According to r2SCAN+rVV10, Ba3Zn2P4 [C2/m] (remark: may be too low, without LO-TO splitting) has a highest phonon frequency ω_max of 420 cm⁻¹.
According to r²SCAN, triclinic ordered Sr0.5Ca0.5AlSiN3 [#1] has a highest phonon frequency ω_max of 1043 cm⁻¹, a highest Γ-point LO phonon wavenumber of 1043 cm⁻¹, an average phonon wavenumber of 483 cm⁻¹, a Debye temperature from the mean phonon frequency of 926 K, a largest gap in the phonon spectrum of 34 cm⁻¹ and a zero-point energy of 89.7 meV per atom.
According to r²SCAN, rhombohedral Sr2AgRuO6 [#146] (remark: may be too low, without LO-TO splitting) has a highest phonon frequency ω_max of 630 cm⁻¹.
According to r2SCAN+U, cubic ordered Na1.5Li1.5CrF6 [#230] has a highest phonon frequency ω_max of 650 cm⁻¹, a highest Γ-point LO phonon wavenumber of 650 cm⁻¹, an average phonon wavenumber of 307 cm⁻¹, a Debye temperature from the mean phonon frequency of 589 K, a largest gap in the phonon spectrum of 39 cm⁻¹ and a zero-point energy of 57.1 meV per atom.
At the r2SCAN+U level, triclinic Bi2FeTiO6 [#1] shows a highest phonon frequency ω_max of 687 cm⁻¹, a highest Γ-point LO phonon wavenumber of 687 cm⁻¹, an average phonon wavenumber of 296 cm⁻¹, a Debye temperature from the mean phonon frequency of 568 K, a largest gap in the phonon spectrum of 15 cm⁻¹ and a zero-point energy of 55.1 meV per atom.
At the r²SCAN level, monoclinic Mg2Te2O7 [#8] shows a highest phonon frequency ω_max of 854 cm⁻¹, a highest Γ-point LO phonon wavenumber of 854 cm⁻¹, an average phonon wavenumber of 382 cm⁻¹, a Debye temperature from the mean phonon frequency of 732 K, a largest gap in the phonon spectrum of 21 cm⁻¹ and a zero-point energy of 71.0 meV per atom.
At the r²SCAN level, CaAl9ZrO15(BO3) [P63/m] shows a highest phonon frequency ω_max of 1355 cm⁻¹, a highest Γ-point LO phonon wavenumber of 1355 cm⁻¹, an average phonon wavenumber of 492 cm⁻¹, a Debye temperature from the mean phonon frequency of 944 K, a largest gap in the phonon spectrum of 329 cm⁻¹ and a zero-point energy of 91.5 meV per atom.
According to r²SCAN, tetragonal AgZn2AlSe4 [#121] has a highest phonon frequency ω_max of 384 cm⁻¹, a highest Γ-point LO phonon wavenumber of 384 cm⁻¹, an average phonon wavenumber of 162 cm⁻¹, a Debye temperature from the mean phonon frequency of 311 K, a largest gap in the phonon spectrum of 116 cm⁻¹ and a zero-point energy of 30.1 meV per atom.